First-principles data

crystal & system & theory & shortest bond from adsorbate C to surface Ru [Å] & longest Ru-C bond length within the adsorbate [Å] & longest C-C bond length within the adsorbate [Å] \\
\hline
Ru(cymene)(tmm) adsorbed on Ru(0001) precovered with 3.8 NH per nm² & 1.59 nm² cell, cymene: p-cymene, tmm: trimethylenemethane & rev-vdW-DF2 & 2.26 & 2.36 & 1.53 \\